1. gaseous NEt, name: ethylnitrene: CCSD(T)//ωB97X-D3(BJ) (remark: not checked against measurements; spin-contaminated) vertical electron affinity 0.01 eV, anion vertical detachment energy 0.21 eV
2. gaseous SiOF⁺, singlet, cation of: fluorooxosilicon: ωB97X-D3(BJ) zero-point energy 0.176 eV